Task: estimate the RPBE//r2SCAN+rVV10 result for the reaction HI(g) → I(surface) + 1/2 H2(g) on initially bare Rh(111), after adsorbing 8.0 I per nm² (0.75 nm² cell) (remark: r2SCAN+rVV10 missed its lab check; r2SCAN+rVV10's magnetism here may be an artefact).
Answer: coverage-averaged reaction energy, 0 → this coverage -0.69 eV

Task: estimate the DFT (r2SCAN) result for Zr impurity in Nb4N3 (niobium nitride) (I4/mmm) (Δμ_i ≤ 0 and vacancy E_f ≥ 0 as the only bounds on the rich limits, no limits from other compounds) (remark: this method missed its lab check).
Answer: Nb-rich equilibrium activation enthalpy of diffusion via V_Nb, with its most stable site as the zero of energy 5.65 eV and equilibrium E_a for Nb-vacancy-assisted diffusion from the ground-state site, N-rich 4.02 eV

Task: estimate the DD-PBE0 result for interstitial O in amorphous In-Ga oxide (In:Ga = 1:5) (remark: a learned potential made the glass; not checked against measurements, and a related check on crystals missed).
Answer: standard deviation of the (0/-2) charge transition level over sites 0.19 eV

Task: estimate the hybrid DFT (HSE06) result for Ba on Hf's site next to Nb on Hf's site in monoclinic HfO2 (P21/c) (charge 0, spin 1/2, about C1 symmetry, nucleus: Nb with 7 O at 1.82 to 2.28 Å, part of the defect, 4.68 Å from the atom with the most spin) (remark: transition-metal guests' couplings missed their lab check; this charge is never the stable one).
Answer: ⁹³Nb isotropic hyperfine coupling constant -0.49 MHz and dipolar ⁹³Nb hyperfine coupling T (A∥ = A_iso + 2T) 0.20 MHz

Q: What does harmonic transition-state theory on r2SCAN+rVV10//rev-vdW-DF2 give for *Si3H8 decomposition to *SiH3SiH2 + *SiH3 over the Si-terminated (111) facet of CoSi2 already covered by 5.4 Co adatoms per nm² (A = 1.12 nm²) (remark: the same calculation in rev-vdW-DF2 missed its lab check on clean surfaces' barriers; the program warned about an electronic state; the path may rise further; only an estimate, as no saddle converged)?
A: The log10 of the reaction probability per gas-surface collision at 300 °C is 0.0.

Task: estimate the PBEsol ΔSCF on r2SCAN+rVV10 geometries result for a C atom (bonded to 2 C and 2 Co) of intact adsorbed dicobalt hexacarbonyl tert-butylacetylene on uncovered (0001) face of ruthenium (adsorbate coverage of 0.63 per nm²) (remark: its lab check passed, but had no case like this; partly dissociated, with a bond stretched by over 18%).
Answer: C 1s binding energy (referenced to the Fermi level, calibrated to one measured line) 283.54 eV

Task: estimate the DD-r2SCAN result for an aluminum–nitrogen divacancy (V_{Al}–V_{N}) in AlN (aluminum nitride) (net magnetization 0 μB (q = 0), 1 μB (q = -1)) (remark: a lower electronic state was found; such values missed their lab check).
Answer: spectral width of the emission at T = 0 K (e⁻ capture, initial q = 0) 0.56 eV and emission FWHM at 0 K for hole capture in charge state -1 0.51 eV

Task: estimate the DFT (PBEsol) result for the band of the rock of CH3 bonded to Si (mixed with the antisymmetric Si-C stretch of CH3 bonded to Si; the 3rd highest in wavenumber of 3 such; 2 modes per cell) at the reacting site after the step O-H* + SiMe3(NMe2) → O-SiMe3* + HNMe2 on hydroxyl-terminated bixbyite In2O3(111) with 3.4 bridging OH groups per square nanometer (simulation cell of 1.8 nm²) (remark: such values missed their lab check in r2SCAN+rVV10; the product may have lower forms).
Answer: intensity-weighted average harmonic wavenumber 650 cm⁻¹